DFT results

[PBEsol+U] NaBiTi2O6 (space group R3), +2.4% (0001) biaxial strain: V/N = 12.2 Å3/atom
[DFT-HSE06] NaAgTa2N4 (space group C2), ordered I-4 structure: V/N = 15.2 Å3/atom
[DFT (LDA)] Sr2SnI6 (space group R-3m), at 3 GPa: V/N = 35.9 Å3/atom
[DFT (LDA)] Pd7Sn (space group Fm-3m): electronic density of states near the Fermi level (within about 0.2 eV) = 1.247 states/eV per atom